First-principles data

According to DFT-r2SCAN, Lu₂Ni₂In in Cmmm (with the a axis shorter than b) (remark: not checked against measurements) has a resistivity–mean free path product for transport along a, constant-λ approximation of 9.67 ×10⁻¹⁶ Ω m², a (ρ₀λ)_b, constant mean free path of 28.8 ×10⁻¹⁶ Ω m², a resistivity–mean free path product for transport along c, constant-λ approximation of 11.4 ×10⁻¹⁶ Ω m² and a directionally averaged resistivity–mean free path product, constant-λ approximation of 13.3 ×10⁻¹⁶ Ω m².